Simulation summary

Formula & Method & Remark & Result \\
\hline
Ni(100) deposited on K$_2$S$_3$(010) & r2SCAN+rVV10 with HSE06 band edges & this method failed a lab check: a barrier's change between two metals on one substrate & electron barrier 0.57 eV; hole barrier 1.80 eV \\
NbTe$_2$(10$\bar{1}$) deposited on Cu$_3$VS$_4$(100) & r2SCAN+rVV10 with HSE06 band edges & this method failed a lab check: a barrier's change between two metals on one substrate & electron barrier 1.40 eV; hole barrier 0.60 eV \\
R-3m RbNdS2(10-14) on Fm-3m Rb2S(111) & r2SCAN+rVV10 & - & work of separation 0.38 J/m²; shortest distance across 3.06 Å; interface dipole 1.68 eV \\
I-42d CuAlSe2(110) on F-43m AlP(110) & r2SCAN+rVV10 & this method missed its lab check & conduction offset (film less substrate) 0.33 eV \\